{"compound": "VWC", "space_group": "P3m1", "method": "SevenNet-l3i5 (machine-learned potential)", "cell volume per atom [Å³ per atom]": 11.9}
{"compound": "CoPd", "space_group": "C2/m", "system": "+0.5% biaxial strain in the (100) plane", "method": "MEAM (force field)", "cell volume per atom [Å³ per atom]": 13.0}
{"compound": "ordered CdS₀.₅Se₀.₃₇₅Te₀.₁₂₅", "space_group": "P3m1", "method": "MACE-MPA-0 (machine-learned potential)", "cell volume per atom [Å³ per atom]": 29.0}
{"compound": "MoRu₃", "space_group": "Pm3̄m", "method": "r²SCAN+rVV10", "cell volume per atom [Å³ per atom]": 14.0}